First-principles data

Formula & Case & Theory & Complex binding energy ((Sn_Hf-Sn_Hf) (q = +1) from Sn_Hf (q = 0) + Sn_Hf (q = +1), > 0 is attractive) [eV] & Complex binding energy ((Sn_Hf-Sn_Hf) (q = 0) from Sn_Hf (q = 0) + Sn_Hf (q = 0), > 0 is attractive) [eV] & Complex binding energy ((Sn_Hf-Sn_Hf) (q = -2) from Sn_Hf (q = -2) + Sn_Hf (q = 0), > 0 is attractive) [eV] \\
\hline
monoclinic HfO2 & tin–tin complex (Sn_Hf–Sn_Hf) & HSE06 & 0.08 & 0.04 & 0.22 \\